When regular Al-O bond near the a-Al2O3/a-InGaZn4O7 interface (2.9 Å into the amorphous Al2O3 from interface 1, total charge 0, reaction: Al-O + H2 → Al-H + H-O) is calculated with DFT (r2SCAN) (remark: one path at one site in one model; not checked against measurements), the transition-state energy relative to the isolated neutral site and gas-phase H2 is 1.32 eV and the energy of the final state with respect to the neutral site plus free H2 is 1.19 eV.